DFT results

- cassiterite (stannic oxide), missing O atom, under the most favorable growth conditions for the defect: r2SCAN with HSE06 band edges energy of defect formation with the Fermi level at the gap centre -0.03 eV
- Sr3Ga2O6 (space group I4/mmm), Si on Ga's site, in the growth that favours it most: r2SCAN with HSE06 band edges energy of defect formation with the Fermi level at the gap centre 0.57 eV
- cubic ordered Mg0.25Cd0.75Se (space group P-43m, No. 215), substitutional Li on the Mg site, under the most favorable growth conditions for the defect: r2SCAN+rVV10 with HSE06 band edges (remark: further charges may be stable) energy of defect formation with the Fermi level at the gap centre 0.40 eV
- tetragonal CuGaHg2S4 (space group I-4, No. 82), Hg antisite on the Cu site, under the most favorable growth conditions for the defect: r2SCAN with HSE06 band edges energy of defect formation with the Fermi level at the gap centre -0.04 eV
- MoO3-II (space group P21/m), interstitial H, in equilibrium with the phases into which the crystal would decompose: r2SCAN+rVV10 with HSE06 band edges (remark: further charges may be stable) energy of defect formation with the Fermi level at the gap centre 0.00 eV
- orthorhombic ordered Ga0.2Al0.8P (space group Imm2, No. 44), substitutional Mg on the Ga site, under the most favorable growth conditions for the defect: r2SCAN with HSE06 band edges (remark: further charges may be stable) energy of defect formation with the Fermi level at the gap centre 0.68 eV
- BaSi7N10 (space group Pc), interstitial Si, in the growth that favours it most: r2SCAN with HSE06 band edges (remark: further charges may be stable) energy of defect formation with the Fermi level at the gap centre 4.92 eV
- tetragonal germania, substitutional Cl on the O site, under the most favorable growth conditions for the defect: r2SCAN with HSE06 band edges energy of defect formation with the Fermi level at the gap centre 3.18 eV
- h-BN (space group P63/mmc), interstitial Zn, in the growth that favours it most: r2SCAN+rVV10 with HSE06 band edges energy of defect formation with the Fermi level at the gap centre 4.63 eV
- tetragonal CdCsH5Rb2 (space group I4/mcm, No. 140), substitutional In on the Cd site, assuming phase equilibrium with the bulk decomposition products: r2SCAN with HSE06 band edges energy of defect formation with the Fermi level at the gap centre 0.69 eV
- orthorhombic CaS4Sc2 (space group Pnma, No. 62), interstitial Ca, under the most favorable growth conditions for the defect: r2SCAN with HSE06 band edges (remark: further charges may be stable) energy of defect formation with the Fermi level at the gap centre 2.58 eV
- tetragonal AgAl2CuTe4 (space group I-4, No. 82), substitutional Mg on the Cu site, under the most favorable growth conditions for the defect: r2SCAN+rVV10 with HSE06 band edges energy of defect formation with the Fermi level at the gap centre 0.69 eV
- tetragonal ordered ZnSe0.2S0.8 (space group I-4m2, No. 119), H interstitial, under the most favorable growth conditions for the defect: r2SCAN with HSE06 band edges energy of defect formation with the Fermi level at the gap centre 2.11 eV
- tetragonal Cu3PSe4 (copper selenophosphate) (space group I-42m, No. 121), Li interstitial, under the most favorable growth conditions for the defect: r2SCAN with HSE06 band edges (remark: further charges may be stable) energy of defect formation with the Fermi level at the gap centre 1.25 eV
- tetragonal P2S8Zn3 (space group P-4n2, No. 118), Zn antisite on the S site, 8i site at (0.02, 0.75, 0.86), under the growth conditions most favorable for the defect: r2SCAN with HSE06 band edges energy of defect formation with the Fermi level at the gap centre 3.46 eV
- monoclinic CdCu2GeSe2Te2 (space group C2, No. 5), Se antisite on the Te site, under the most favorable growth conditions for the defect: r2SCAN+rVV10 with HSE06 band edges energy of defect formation with the Fermi level at the gap centre 0.01 eV